Calculated properties

Compound	Symmetry	System	Functional	Remark	Result
thiophene adsorbed on TiN(111), with a full layer of NH in the places of the next N	-	coverage 1.08 per nm², intact	r2SCAN+rVV10	an idealized termination	deformation energy of the surface 0.01 eV; adsorbate contribution to the deformation energy 0.00 eV; adsorbate-surface interaction energy E_int at the adsorbed geometry -0.43 eV; nonlocal correlation contribution to the adsorption energy (dispersion) -0.31 eV
Al(C2H5)3* → Al(C2H5)2* + C2H5* on Al/Ir-terminated IrAl(110)	-	-	harmonic transition-state theory on r2SCAN+rVV10//rev-vdW-DF2	the same calculation in rev-vdW-DF2 missed its lab check on barriers; it probably has a faster way to split; no saddle, as the path falls straight to the products	log₁₀(k_−1/s⁻¹), reverse step, per site with θ = 1 for each reacting adsorbate, T = 300 °C 7.3; log10 of the fraction of gas-phase collisions with the surface that lead to reaction at 300 °C 0.0
amorphous In-Ga-Zn oxide (In:Ga:Zn = 1:1:2)	-	O atom (bonded to 3 In and 1 Zn; 3.81 Å from the defect) at an O vacancy (charge 0; the missing O was bonded to 1 In, 1 Ga and 1 Zn; nearest metals Ga at 1.4 Å, In at 1.8 Å, Zn at 2.4 Å, Zn at 3.2 Å and Zn at 3.3 Å)	LAK on r2SCAN geometries	such values missed their lab check; a learned potential made the glass	nuclear quadrupole coupling constant C_Q of ¹⁷O 2.67 MHz
a single Cu adatom on Cu(111) with Cr in a quarter of its top layer	-	-	PBEsol	the added element's arrangement is assumed	closest Cu separation at the energetically most favourable adsorption site 2.35 Å; elevation above the unadsorbed surface's outermost atom at the energetically lowest site 1.62 Å; Bader charge at the lowest-energy site -0.01 e; magnitude of the adatom's Hirshfeld magnetic moment (spin only) at the lowest-energy site 0.05 μ_B
adsorbed atomic I on Al-terminated Al3Ti(110)	-	-	detailed balance with unit sticking on optB88-vdW//rev-vdW-DF2	the same calculation in rev-vdW-DF2 missed its lab check on binding energies	log10(kd/s⁻¹) for desorption at 200 °C -14.7; log10(kd/s⁻¹) for desorption at 300 °C -9.8; log10(kd/s⁻¹) for desorption at 400 °C -6.3
amorphous In-Zn oxide (In:Zn = 1:5)	-	In atom (bonded to 5 O; 2.27 Å from the defect) at an O vacancy holding one H (charge -1; as H on metal; the missing O was bonded to 1 In and 3 Zn; nearest metals Zn at 1.8 Å, Zn at 2.2 Å, In at 2.3 Å, Zn at 2.5 Å and Zn at 3.1 Å)	HSE06 on r2SCAN geometries	such values missed their lab check, which had only other elements; a learned potential made the glass; it may ionize in a larger cell; metals trap two of the electrons, and in HSE06 such forms are almost never as stable as charge +1	indium-115 quadrupolar coupling C_Q 132 MHz
Pd(111) with adsorbed NH2 and no other surface species or termination layer	-	molecularly adsorbed at 0.95 per nm²	RPA@PBEsol//r2SCAN+rVV10	-	adsorbate binding energy Eb (more negative = stronger binding) -2.32 eV
amorphous phase of In-Ga-Zn-O with 1:1:4 cation stoichiometry	-	Zn atom (bonded to 4 O; 3.67 Å from the defect) at an O vacancy holding one H (charge -1; as H on metal; the missing O was bonded to 2 Ga and 1 Zn; nearest metals Ga at 1.8 Å, Zn at 1.9 Å, Ga at 2.7 Å, Ga at 3.1 Å and Ga at 3.4 Å)	LAK on r2SCAN geometries	such values missed their lab check; a learned potential made the glass; it may ionize in a larger cell; metals trap two of the electrons, and in HSE06 such forms are almost never as stable as charge +1	C_Q(⁶⁷Zn) -18.2 MHz
N(CH3)2 on Si-terminated C54 TiSi2(111) with 8.8 preadsorbed Si atoms per nm²	-	1.82 nm² of surface per periodic cell	RPBE//rev-vdW-DF2	the same calculation in rev-vdW-DF2 missed its lab check on clean surfaces; the surface itself rearranges; the search may have missed a lower arrangement of the layer	E_form (ref. CH4(g), NH3(g), H2(g)) 2.28 eV
substitutional P on the S site in freestanding 1T-SnS2 monolayer	-	-	HSE06	such values missed their lab check	transition level ε(−/+) measured from the VBM 1.34 eV; transition level ε(−/+) measured down from the CBM 1.18 eV; (+1/-1) transition level referenced to vacuum -6.10 eV
intermediate in the aqueous cleavage of the Zn-O bond of Zn(OH)(H2O)2-OIn(OH)2(H2O) (a cluster model of an oxide of In, Ga, Zn or Sn, such as IGZO or ITO) by HCl	-	3 further explicit waters, etchant at 1 mol/L, its parts already together, a path on which the metal first binds the new group; at this point: with the bond whole and a new group other than water on the metal	ωB97M-V/SMD//B3LYP-D4	-	Wiberg bond index of the Zn–O bond to the leaving group 0.14; IAO net charge q(Zn) of the central atom 1.52 e; IAO atomic charge on the departing O atom -0.99 e; Wiberg bond order (WBO) of the new zinc–chlorine bond 0.30
amorphous InGaZnO4 (cooled at 3 K/ps)	-	In atom (with a share of the trapped electrons; neighbours O at 2.13, 2.15 and 2.16 Å; nearest metal Ga at 2.60 Å; 2.11 Å from the defect) at an O vacancy holding one H (charge -1; as H on metal; the missing O was bonded to 1 Ga and 3 Zn; nearest metals Zn at 2.0 Å, Ga at 2.0 Å, In at 2.1 Å, Zn at 2.8 Å and Ga at 2.9 Å)	r2SCAN ΔSCF	not checked against measurements; a learned potential made the glass; metals trap two of the electrons, and in HSE06 such forms are almost never as stable as charge +1; without the cell's charged background, about 0.2 eV higher per unit of positive charge	In 3d core-level binding energy shift relative to the In average in the defect-free film -0.07 eV
freestanding (100)-oriented ZrO2 thin film 6 cation layers thick, cut from the ferroelectric orthorhombic Pca2_1 phase	-	polar along c, each face carrying 2 NH in place of 2 O per 26 Å²	r2SCAN on r2SCAN+rVV10 geometries	not checked against measurements; sensitive to the arrangement of H	abs. face-to-face vacuum-level offset 0.00 eV
MoO2Br2* + SiH3* -> MoO2Br* + SiH3Br* on Si-terminated Mo3Si (110)	-	-	RPBE//rev-vdW-DF2	this method puts whole depositions too far uphill	reaction energy for separately adsorbed reactants and products -0.34 eV
Co + Sb system (two neutral atoms in free space)	-	zero of energy at infinitely separated atoms, lowest electronic state obtained	scalar-relativistic ωB97M-V	not checked against measurements	two-body interaction energy at 2.2 Å separation -1.052 eV
formation of the MoF4(SH)⁺/F⁻ ion pair in electron collisions with free MoF5(SH) molecules	-	-	B2GP-PLYP-D3(BJ)//ωB97X-D3(BJ)	not checked against measurements	thermochemical threshold at 0 K 9.31 eV
β-Ga2O3 (C2/m) with Cl on 1.67% of the O sites (9.5×10²⁰ cm⁻³)	-	periodic array of neutral dopants, site beside 3 Ga (1 of them tetrahedral), at the undoped r2SCAN lattice, no spin-orbit coupling	HSE06 on r2SCAN geometries	not checked against measurements	EF − EC (undoped host with the same number of electrons in jellium) 1.071 eV
amorphous phase of In-Ga-Zn-O with 3:1:2 cation stoichiometry	-	O atom (bonded to 1 In and 2 Ga; 2.75 Å from the defect) at an O vacancy holding one H (charge -1; as H on metal; the missing O was bonded to 1 In, 1 Ga and 2 Zn; nearest metals Zn at 1.9 Å, Ga at 1.9 Å, Zn at 2.4 Å, In at 3.2 Å and Ga at 3.4 Å)	HSE06 on r2SCAN geometries	such values missed their lab check; a learned potential made the glass; it may ionize in a larger cell; metals trap two of the electrons, and in HSE06 such forms are almost never as stable as charge +1	nuclear quadrupole coupling constant C_Q of ¹⁷O 6.49 MHz
β-silicon nitride	P6_3/m	C atom occupying a Si lattice site, electrically neutral, 1x10^20 defects/cc	HSE06 (partly with r2SCAN force constants) + T-matrix and Boltzmann transport	the same calculation in r2SCAN missed its lab check; this method makes the pure crystal's conductivity far too high	lattice thermal conductivity perpendicular to the c axis at 300 K 114 W/mK; lattice thermal conductivity along the c axis at 300 K 240 W/mK
reactant complex of the gas-phase ligand exchange Ni(acac)2 + AlCl3 → Ni(acac)Cl + Al(acac)Cl2	-	triplet; acac: acetylacetonate	r2SCAN-D4//ωB97X-D3(BJ)	not checked against measurements; a ground state's spin is unsure	enthalpy relative to the separated reactants at 298 K -169.2 kJ mol⁻¹
gaseous SiMe2Cl2	-	name: dichlorodimethylsilane	PBE0-D3(BJ)//ωB97X-D3(BJ)	not checked against measurements	vertical ionization potential 10.50 eV; AIE 10.06 eV
SiO2 on Si(001) (model 2)	-	Si atom (bonded to 3 O at 1.61 to 1.63 Å and 1 Si at 2.33 Å; 3.1 Å from the defect's centre; 0.6 Å into the amorphous SiO2 from the interface) at a Si dangling bond (backed by three O) (charge 0; spin moment 1 μB; 2.6 Å into the amorphous SiO2 from the interface) in a stack	PBEsol ΔSCF on HSE06 geometries	atoms' shifts narrowly missed their lab check; one small model of the interface; the frozen core made Si's shifts 12% too large in test molecules	initial-state component of the Si 2p CLS vs. the same atom in the defect-free cell 0.03 eV; ΔEB^final(Si 2p), screening term only, vs. the same atom without the defect -0.03 eV
adsorbed CH3CH2CH3 on the silicon-terminated (210) surface of HfSi (indexed with b < c < a)	-	-	detailed balance with unit sticking on optB88-vdW//rev-vdW-DF2	the same calculation in rev-vdW-DF2 missed its lab check on binding energies	log10(kd/s⁻¹) for desorption at 200 °C 10.3; log10(kd/s⁻¹) for desorption at 300 °C 11.1; log10(kd/s⁻¹) for desorption at 400 °C 11.7
amorphous indium zinc oxide with an atomic In:Zn ratio of 1:3	-	Zn atom (bonded to 4 O at 1.91 to 2.06 Å), sample 3, generated by quenching, no defect introduced	r2SCAN with semicore states	such values missed their lab check; a learned potential made the glass	C_Q(⁶⁷Zn) 19.0 MHz
amorphous WO3, OH coverage 4.1 nm⁻² (native WOx model)	-	reaction Ru(tmm)(CO)3 → Ru(tmm)(CO)2* + CO (Ru(tmm)(CO)3 = tricarbonyl(trimethylenemethane)ruthenium) at a full inhibitor layer of trimethoxy(propyl)silane (bound by Si(nPr)(OMe)3 + H* → SiC5H13O2* + CH4O; 2.0 per nm²), cell footprint 1.46 nm²	r2SCAN+rVV10	an unconfirmed saddle; one patch of a glass that a learned potential made	q_Bader of the reacting O atom at the transition state -0.94 e; q_Bader of the reacting Ru atom at the transition state 0.87 e; q_Bader of the reacting C atom at the transition state 1.13 e
Ru(0001), with a full layer of H in fcc hollows	-	reaction MoO2Cl2 → MoOCl2* + O*, 1.01 nm² cell	optB88-vdW//r2SCAN+rVV10	r2SCAN+rVV10 missed its lab check on barriers	surface reaction barrier starting from the adsorbed state 1.10 eV; apparent barrier (transition state vs. separated reactants) 0.60 eV
aqueous conversion of [ZrF(OH)3(H2O)2] (octahedral, singlet) to [ZrF(OH)3(H2O)3] (capped trigonal prismatic, singlet)	-	stoichiometry completed with H₂O(l)	ωB97M-V/SMD//B3LYP-D4 with 12 explicit outer waters and a learned potential's vibrations	not checked against measurements; unsure by about 10 kJ/mol	standard free energy change ΔG° at 25 °C 3.0 kJ mol⁻¹
gaseous LaCl3(NHMe2)	-	name: trichloro(dimethylamine)lanthanum	ωB97X-D3(BJ)	-	center-to-ligand La-Cl separation 2.631 Å; distance between La and N 2.567 Å; θ(Cl–La–Cl) 120 degrees; smallest angle subtended at lanthanum by its chlorine and nitrogen neighbours 92 degrees; θ_max(Cl–La–N) 93 degrees
aqueous reaction between the NH2O⁻ anion and Si(OH)3-CH2SiH3 (a cluster analogue of SiC or SiCO) that breaks the Si–C linkage	-	associative pathway, 3 additional explicit waters, etchant concentration 1 mol/L	ωB97M-V/SMD//B3LYP-D4	this method missed its lab check	electronic complexation energy (reactant complex minus separated reactants) -88.8 kJ mol⁻¹; TS1 electronic energy relative to the free reactants (Si-O bond forms) -45.5 kJ mol⁻¹; electronic energy change on forming the intermediate adduct from the isolated reactants -61.5 kJ mol⁻¹; electronic energy ΔEel of the second TS (H transfer with rupture of the Si–C bond) referenced to the infinitely separated reactants 33.8 kJ mol⁻¹; electronic energy of the post-reactive complex measured from the reactants at infinite separation -153.2 kJ mol⁻¹
H-covered InP(001)-2×2	-	reaction GaCH3(g) + H* → GaH(CH3)* (insertion in a surface bond) at a surface P atom, one H per dimer, 1.39 nm² cell	r2SCAN+rVV10	-	d(Ga–P) at the TS (bond formed) 3.21 Å; d(Ga–H) at the TS (bond formed) 1.75 Å; TS bond length of the P–H bond that is cleaved 1.74 Å; lower bound on ν‡ (imaginary mode, absolute value) 493 cm-1
thermal ALD of iridium from (ethylcyclopentadienyl)(1,3-cyclohexadiene)iridium(I) and N2O on Ir(111)	-	doses: 10 Pa for 2 s then 100 Pa for 10 s, with 5 s purges, chd: 1,3-cyclohexadiene	a mean-field microkinetic model on RPBE//rev-vdW-DF2 (worse than guessing on published processes)	this model missed its lab check; the model has no sink for the precursor's carbon, so any that stays limits growth; etching; that may be false, as this functional puts deposition too far uphill; etching may be this functional's error	net Ir gain per ALD cycle at a substrate temperature of 400 °C -0.83 atoms/nm²
gas-phase dissociative electron attachment e⁻ + AlMe3(AsH3) → AlMe2(AsH3)⁻ + CH3	-	-	PBE0-D3(BJ)//ωB97X-D3(BJ)	not checked against measurements	thermochemical threshold at 0 K 2.71 eV